Q: What does transition-state theory on rev-vdW-DF2//r2SCAN+rVV10 (no better than guessing on published processes) give for the initial uptake of methoxo(methyl)bis(methylcyclopentadienyl)hafnium with no inhibitor on Cu(111) (bare) versus the hydroxylated monoclinic ZrO₂(-111) surface (4.5 bridging OH groups per nm²) (precursor at 10 Pa) (remark: this method missed its lab check on sticking probabilities; first steps on ideal surfaces, not a film's selectivity; the limits are for a further step that takes 1 s or no time; this approach missed its lab check on selectivity; uptake on Cu(111) may be too high)?
A: The lower limit of log10 of the uptake-rate ratio Cu(111)/ZrO₂ at 150 °C is -11.1, the lower limit of log10 of the uptake-rate ratio Cu(111)/ZrO₂ at 250 °C is -8.9, the lower limit of log10 of the uptake-rate ratio Cu(111)/ZrO₂ at 350 °C is -7.3, the upper bound on log10 of the uptake-rate ratio, Cu(111) to ZrO₂, at 150 °C is -2.8, the upper bound on log10 of the uptake-rate ratio, Cu(111) to ZrO₂, at 250 °C is -2.2 and the upper bound on log10 of the uptake-rate ratio, Cu(111) to ZrO₂, at 350 °C is -1.7.